Compound & System & Method & Remark & Shortest Au-Cu distance from the solute [Å] & Shortest Au-N distance from the solute [Å] & Bader charge of the Au solute [e] & Hirshfeld magnetic moment of the Au solute [μB] & Voronoi volume of the Au solute [Å³] \\
\hline
Au at the coincidence interface of Cu(111) with β-Si3N4(0001) & most stable site, one solute atom per 0.50 nm², matched at 9:1 surface cells, rotated by 0°, Si3N4 strained by -0.3% and -0.3% & DFT (r2SCAN) & an idealized interface, with no sites tried inside the Si3N4 & 2.55 & 3.48 & -0.51 & 0.00 & 14.2 \\